Simulation summary

GGA-PBEsol gives neutral antisite Ga on the As sublattice (site 4 of 4) in In$_{3}$Ga$_{2}$PAs$_{4}$ (Cm, #8) (30-atom cell) a calculated gap between filled and empty levels of 0.000 eV. GGA-PBEsol gives the (110) surface of MgY2Sc (P4mm) (9.9 Å film) a density of states within about 0.2 eV of the Fermi level of 1.626 states/eV per atom. HSE predicts that InGa$_{5}$P$_{6}$ (indium gallium phosphide) (Pmm2, #25) has a calculated widest gap near the Fermi level of 2.214 eV and a calculated gap between filled and empty levels of 2.214 eV. GGA-PBEsol gives F substituting for O (site 3 of 3) in CaLa2ZrO6 (P21/c) (1 in 24) a net spin moment of the cell of 1 μB and a largest spin moment on one atom of 0.215 μB. GGA-PBEsol predicts that a (010)-oriented surface of AgIn$_{2}$Te$_{3}$I (Cm, #8) (11.1 Å film) has a calculated band gap of 0.74 eV. r²SCAN+D3(BJ) predicts that a neutral In interstitial in In3AlPAs3 (Pm) (32-atom cell, from the pure elements) has a formation energy of 3.62 eV. r²SCAN predicts that a (110)-oriented surface of Ra$_{2}$SrPtO$_{6}$ (radium strontium platinum oxide) (Fm$\bar{3}$m, #225) (9.1 Å film) has a mean distance to the nearest neighbour of 2.178 Å, a distance between the film's outermost nuclei of 8.445 Å and a shortest distance between two atoms of 1.857 Å. HSE06+D3(BJ) gives a sheet of Nb2Sn3S7Se3 (Cm) (2 layers) a calculated smallest direct gap of 0.465 eV. MS-PBEl predicts that W$_{3}$Mo$_{2}$ intermetallic (R$\bar{3}$m, #166) has a calculated band gap of 0.00 eV. r²SCAN gives a neutral Cu interstitial in GaAl3P3As (Cm) (32-atom cell, from the pure elements) a formation energy of 2.18 eV. r²SCAN gives VTa$_{2}$C$_{2}$ (vanadium tantalum carbide) (Immm, #71) a density of states within about 0.4 eV of the Fermi level of 0.430 states/eV per atom. r²SCAN+D3(BJ) gives a sheet of TaW4S8Se2 (Cm) (1 layer) a mean distance to the nearest neighbour of 2.424 Å, a height between the outermost atoms of 3.349 Å, a lattice constant a of 3.235 Å and a lattice constant b of 28.03 Å. r²SCAN gives the (100) surface of ZrCuGa (Pnma) (12.9 Å film) a surface energy of 2.11 J/m². r²SCAN+rVV10 predicts that Ni6AgBi (P4/mmm) has a calculated band gap of 0.00 eV. r²SCAN gives La2Ag4ZnGa3 (P-4m2) a density of states within about 0.4 eV of the Fermi level of 0.603 states/eV per atom. BEEF-vdW predicts that La incorporated on the Ca sublattice in Ca$_{2}$CuO$_{3}$ (calcium copper oxide) (Immm, #71) (1 in 10) (remark: doubtful: it includes the strain energy of another functional's geometry) has a substitution energy of -1.34 eV.